Computed values

a-InGaZnO4 obtained at a quenching rate of 270 K ps⁻¹, O atom (bonded to 1 In and 2 Ga; 3.01 Å from the defect) at an O vacancy holding one H (charge +1; as H on metal; the missing O was bonded to 1 In, 1 Ga and 2 Zn; nearest metals Ga at 1.9 Å, Zn at 2.4 Å, Zn at 2.5 Å, In at 2.8 Å and Ga at 3.3 Å) by r2SCAN (remark: such values missed their lab check; a learned potential made the glass) → C_Q (e²qQ/h) of ¹⁷O 5.09 MHz, EFG asymmetry parameter η 0.57